First-principles data

1. a-InGaZnO₄ with OH coverage of 6.9 nm⁻², surface Ga atom (bonded to 3 O, and to C of the adsorbate; 1.0 Å below the adsorbate-free surface's top heavy atom) beside reacted GaMe3 (split into C2H6Ga (on O) and CH3 (on Ga)), coverage 0.86 per nm²: PBEsol ΔSCF on r²SCAN+rVV10 geometries (remark: its lab check passed, but had no case like this; one small patch, and a learned potential made the glass; the surface is metastable, as it has a lower form; other products may be lower) core-level Ga 2p3/2 binding-energy shift (relative to the substrate's own line) 0.07 eV
2. GaN(0001), with NH2 on three in four of the top Ga atoms and NH3 on the rest, surface Ga atom (bonded to 4 N; 1.9 Å below the surface's top heavy atom; one of 12 alike): PBEsol ΔSCF on r²SCAN+rVV10 geometries (remark: its lab check passed, but had no case like this; the slab has an unscreened polarization field; the slab's own field lowers the top's lines by roughly 0.2 eV against the substrate's) core-level Ga 2p3/2 binding-energy shift (relative to the substrate's own line) -0.07 eV